First-principles data

| Compound | System | Functional | Remark | Highest Γ-point phonon frequency [cm-1] |
|---|---|---|---|---|
| L12 Pt$_{3}$In | +3.6% axial strain in the [001] direction | PBEsol | without LO-TO splitting | 185 |